[r²SCAN] Mo7C2 (space group P21/c, #14): energy relative to competing phases = 49 meV per atom, N(E_F) = 0.53 per eV per atom
[r²SCAN] HfTaFe6 (space group P-6m2), (0001) surface: surface energy σ = 2.3 J/m²
[r²SCAN] CuCaNaCl4 (space group P4122, #91): density ρ = 2.70 g/cm³, E_coh = 3.65 eV/atom
[r²SCAN] CaFe3 (space group P4mm): mean atomic volume = 19 Å³/atom
[r²SCAN] Co4Fe4Li7As8 (space group Pmm2, #25): density ρ = 5.08 g/cm³, energy relative to competing phases = 57 meV per atom, E_coh = 3.54 eV/atom, N(E_F) = 0.33 per eV per atom
[PBEsol] Ni3Pd5Te (space group C2/m) (remark: the magnetic order is undecided): max. atomic moment = 0.66 μ_B, μ_0M_s = 0.20 T, Fermi-level spin polarization magnitude = 45 %, E(lowest non-FM order) − E(FM) = 0.0 meV per magnetic atom
[r²SCAN] WNiRu (space group Pmn21): formation energy per atom = 0.0 eV/atom
[r²SCAN+U] TlCu3O6 (space group Cmmm): theoretical electronic band gap = 0.2 eV
[r²SCAN] Fe3RhAl4 (space group P4/mmm): density ρ = 6.14 g/cm³, energy relative to competing phases = 40 meV per atom, E_coh = 4.66 eV/atom, N(E_F) = 0.26 per eV per atom
[r²SCAN+rVV10] W2As3 (space group C2/m, #12), spin-restricted: formation energy per atom = 0.1 eV/atom
[r²SCAN] niobium oxyphosphate (NbPO5) (space group C2/c, #15): formation energy per atom = -2.5 eV/atom
[r²SCAN+rVV10] NbLaS4 (space group P-1, #2): net magnetic moment μ = 0.0 μB/atom